At the WC level, ordered Rb0.5K0.5H (space group P4/mmm) (remark: doubtful: it includes the strain energy of another functional's geometry) shows a formation energy of -0.2 eV per atom.